{"formula": "C6H18MnN4Se3Sn", "sg": "P-1", "case": "(001) surface, ending in H over 2 H", "xc": "r2SCAN+rVV10", "sphere-integrated magnetisation of the outermost manganese atoms [μ_B]": 4.16}
{"formula": "B-tantalum pentoxide", "case": "titanium at the tantalum position (Ti_Ta)", "xc": "r2SCAN with HSE06 band edges", "transition level ε(−/2−) measured from the VBM [eV]": 4.38, "transition level ε(−/2−) measured down from the CBM [eV]": 0.31}
{"formula": "wurtzite aluminum nitride", "case": "defect pair of a nitrogen-site vacancy and boron at the aluminum position (V_N–B_Al)", "xc": "PBE0", "remark": "B_Al–v_N can rearrange into a lower defect", "transition level ε(3+/2+) measured from the VBM [eV]": 1.73, "transition level ε(2+/+) measured from the VBM [eV]": 1.79, "transition level ε(+/0) measured from the VBM [eV]": 5.02, "transition level ε(0/−) measured from the VBM [eV]": 5.12}
{"formula": "orthorhombic Cd2BeO3", "sg": "Cmc2_1", "case": "yttrium at the cadmium position (Y_Cd), in the growth limit that most favours this defect", "xc": "r2SCAN with HSE06 band edges", "remark": "further charges may be stable", "defect formation enthalpy with the Fermi energy at midgap [eV]": -0.85}
{"formula": "orthorhombic SrHgGeSe4", "sg": "Ama2", "case": "(1 1 0) surface, terminated by 2 Se, with 2 Se and Hg beneath, from the bulk band edges", "xc": "DFT-HSE06", "E_vac − E_CBM [eV]": 3.90}
{"formula": "Ho2SiO5", "sg": "P21/c", "case": "Ho migration by the vacancy mechanism, charge: 3, path: the easiest", "xc": "r2SCAN on a learned potential's paths", "migration barrier [eV]": 2.40}
{"formula": "NaNd2IrO6", "sg": "P21/c", "case": "(001) surface, ending in 1.5 O (out of 2 O) over NaIr, from the bulk band edges", "xc": "DFT-HSE06", "remark": "4f levels left out", "E_vac − E_CBM [eV]": 4.51}
{"formula": "YDyO3", "sg": "Ia-3", "case": "random alloy", "xc": "DFT-HSE06", "remark": "4f levels left out", "computed smallest valence-to-conduction band separation at the same k-point [eV]": 5.63, "computed bandgap bowing coefficient b [eV]": 0.01}
{"formula": "AgCuGa2O4", "sg": "P-6m2", "case": "O vacancy, site 2g at 0 0 0.18", "xc": "DD-RSH-CAM", "remark": "further charges may be stable", "transition level ε(2+/+) measured from the VBM [eV]": 0.41, "transition level ε(2+/+) measured down from the CBM [eV]": 1.87, "transition level ε(+/0) measured from the VBM [eV]": 0.98, "transition level ε(+/0) measured down from the CBM [eV]": 1.30}
{"formula": "cubic ordered In0.75Al0.25As", "sg": "P-43m", "case": "oxygen at the arsenic position (O_As)", "xc": "r2SCAN+rVV10 with HSE06 band edges", "remark": "further charges may be stable", "E_ZPL (hole capture, initial charge -1) [eV]": 0.69, "relaxation energy for hole capture in charge state -1 [eV]": 0.35, "mean energy of the phonons coupled to hole capture by a centre of charge -1 [meV]": 21, "ΔEb (classical, nonradiative hole capture, q = -1) [eV]": 0.08, "PL band maximum ħω_max for radiative capture of a VBM hole in charge state -1 [eV]": 0.34, "PL FWHM (300 K, hole capture, initial charge -1) [eV]": 0.32}
{"formula": "tetragonal GdPd2Ge2", "sg": "I4/mmm", "case": "(0 0 1) surface, terminated by a half-occupied layer of Gd, with Ge beneath", "xc": "DFT-r2SCAN", "sphere-integrated magnetisation of the outermost gadolinium atoms [μ_B]": 7.13}
{"formula": "orthorhombic BaMnO2Se", "sg": "Cmcm", "case": "(0 1 0) surface, Se-terminated, with Ba beneath", "xc": "DFT-r2SCAN", "vertical relaxation of surface selenium (negative towards the centre of the slab) [angstrom]": -0.02}